First-principles data

hexagonal gallium nitride, substitutional gold on the gallium site (Au(Ga)), charge -1, spin 1/2, about C3v symmetry, nucleus: Ga with 4 N at 1.95 to 1.96 Å, 5.15 Å from the atom with the most spin / hybrid DFT (HSE06) (remark: the isotropic part lacks core polarization) / principal value of A(⁶⁹Ga) closest to zero 18.3 MHz / ⁶⁹Ga A-tensor eigenvalue of intermediate magnitude 18.3 MHz / largest-magnitude principal value of the ⁶⁹Ga hyperfine tensor 23.3 MHz